{"formula": "Cs4TlBi3", "sg": "#25", "case": "F(i)[0] defect, simulation box of 32 atoms", "xc": "DFT-HSE06", "D(E) averaged from about 0.4 eV below to about 0.4 eV above E_F [states/eV per atom]": 0.313}
{"formula": "LiLaGe2", "sg": "#62", "xc": "DFT (LDA)", "D(E) averaged from about 0.4 eV below to about 0.4 eV above E_F [states/eV per atom]": 0.305}
{"formula": "V2Ru3Ir3", "sg": "#187", "case": "neutral vanadium on the Ru site, simulation box of 24 atoms", "xc": "DFT-r2SCAN", "D(E) averaged from about 0.4 eV below to about 0.4 eV above E_F [states/eV per atom]": 0.805}
{"formula": "CoPd3Ni3", "sg": "#44", "xc": "DFT-r2SCAN", "D(E) averaged from about 0.4 eV below to about 0.4 eV above E_F [states/eV per atom]": 0.995, "spin polarization near the Fermi level [%]": -74.49, "maximum spin magnetic moment on a single atom [μ_B]": 2.161}
{"formula": "TaNbN", "sg": "#164", "case": "W(Nb) defect, on 1 of 8 sublattice sites", "xc": "HSEsol", "D(E) averaged from about 0.4 eV below to about 0.4 eV above E_F [states/eV per atom]": 0.333}
{"formula": "MnPd9Au2", "sg": "#123", "xc": "DFT-PBEsol", "D(E) averaged from about 0.4 eV below to about 0.4 eV above E_F [states/eV per atom]": 1.121, "maximum spin magnetic moment on a single atom [μ_B]": 3.906}
{"formula": "CaAu2Ge2", "sg": "#139", "case": "Ca(Au)[0] defect, simulation box of 25 atoms", "xc": "HSEsol", "D(E) averaged from about 0.4 eV below to about 0.4 eV above E_F [states/eV per atom]": 0.249}
{"formula": "NiAs-type AuSn", "case": "Ta(Sn) defect, on 1 of 16 sublattice sites", "xc": "r²SCAN+SOC", "D(E) averaged from about 0.4 eV below to about 0.4 eV above E_F [states/eV per atom]": 0.394}